{"formula": "Ga₃AuZrHf", "sg": "No. 160", "xc": "GGA-PBE", "unit cell dimension a [Å]": 5.327, "cell length c [Å]": 13.02}